DFT results

Crystal & Space group & System & Functional & Nearest-neighbor distance averaged over all atoms [Å] & Shortest Se–X distance (X in the first shell) [Å] & Distance from Se to its farthest first-shell neighbor [Å] \\
\hline
CuGaSSe & No. 156 & +1.5% uniaxial strain along [0001], other dimensions held & PBEsol & 2.313 & 2.356 & 2.356 \\